Simulation summary

alpha-quartz SiO$_{2}$, defect pair of a native O interstitial and Sn on the Si site, defect charge +2, C1 point symmetry by HSE06 at r2SCAN's lattice → length of the defect's O-O bond 1.201 angstrom